First-principles data

hydroxylated (101) face of α-cristobalite SiO2 with 4.9 OH nm⁻² present as single silanols, band of the bend of OH bonded to Si (mixed with the Si-O stretch of OH bonded to Si; motion of the slab's own bonds; 3 modes per cell) at the reacting site after the step O-SiMe3* + HfCl4 → O-HfCl3* + SiMe3Cl (earlier: SiMe3(NMe2) binds at O-H and loses NMe2 as HNMe2), cell area 1.6 nm² / r2SCAN+rVV10 (remark: such values missed their lab check in r2SCAN+rVV10; the product may have lower forms; less sure, as it couples to atoms that were held) / intensity-weighted average harmonic wavenumber: 878 1/cm
short-circuited TiN(111)/Hf0.5Zr0.5O2(001)/TiN(111) capacitor with a polar Pca2_1 film and Ti-terminated electrodes, 8 cation planes (ordered alloy), rock-salt TiN under strain to fit the film, abrupt single-domain interfaces, polarization taken relative to cubic fluorite, top interface missing 1/2 O per outermost cation, polarized toward the top interface / TASK on r2SCAN+rVV10 geometries (remark: not checked against measurements; the film became distorted at an interface) / E_z in the film (+z along the out-of-plane polarization): -3.3 MV/cm
Ge at the Ru/TiN coincidence phase boundary, (0001) plane of Ru against the Ti-terminated (111) plane of TiN, area per solute 1.01 nm², supercell with 16:13 surface cells, rotation angle 13.9°, in-plane strains in TiN of 0.3% and 0.3% / RPBE (remark: not checked against measurements; an idealized interface, with no sites tried inside the TiN) / energy change on moving the solute from a substitutional site in bulk Ru to the most stable segregation site: -0.63 eV
polar Pca2₁ ZrO2 with anion-site N at 3.12% and charge-compensating O vacancies at 1.56% of the O sites, (001) film, in-plane strain 0% (biaxial), Zr32O61N2 cell, uniform P → −P with polar and spacer layers swapped / DFT (r2SCAN) (remark: not checked against measurements) / transition-state energy for polarization switching, relative to the initial polar state: 47.2 meV per formula unit / energy difference between the reversed and initial states at fixed dopant positions: 32.2 meV per formula unit / half of the polarisation reversal 2P_s along the c-axis: 48.6 μC/cm²
the reaction ZrBr4* + AlI3* → AlBrI3* + ZrBr3* on Al-terminated D023-ZrAl3(110) / harmonic transition-state theory on rev-vdW-DF2 (remark: this method missed its lab check on barriers; further bonds break past the saddle) / log10 k_fwd (s⁻¹ per site, unit coverages) at 200 °C: -3.5 / log10 k_fwd (s⁻¹ per site, unit coverages) at 300 °C: -0.6 / log10 k_fwd (s⁻¹ per site, unit coverages) at 400 °C: 1.5 / log10 of the reverse rate constant in s⁻¹ at 300 °C, per site at unit coverages: 12.3
hafnium adatom on magnesium (0001) / DFT-PBEsol (remark: the same calculation in r2SCAN+rVV10 missed its lab check on barriers; a lower site may have been missed; the adatom is partly embedded, or the surface buckles under it) / adatom migration barrier for hopping in the most favorable direction: 0.126 eV
diamond cubic Si [Fd-3m], In on Si's site next to interstitial Ni, net spin 0 μB at charge +1 and 1 μB at charge 0 / DD-r2SCAN (remark: such values missed their lab check) / vertical luminescence energy for conduction-band electron capture, initial defect charge +1: 0.92 eV / vertical absorption energy for exciting an electron from the defect at charge 0 to the conduction band: 1.08 eV / E_em^vert (h⁺ capture, initial q = 0): 0.07 eV / Franck-Condon photoionization energy for hole release from charge +1: 0.22 eV
Ta ad-cluster of 4 atoms on Rh(111), lowest-energy structure found, unreacted with the surface / DFT-PBEsol (remark: the same calculation in r2SCAN+rVV10 missed its lab check) / island binding energy per atom with respect to well-separated adatoms (> 0 if bound): -0.26 eV / energy to remove one atom from the cluster as an isolated adatom: -0.21 eV / excess energy per atom relative to the bulk metal: 0.49 eV / E_b/n relative to isolated gas-phase atoms (positive = bound): 8.44 eV / ΔE of fission into supported clusters of size 2 and 2: -0.19 eV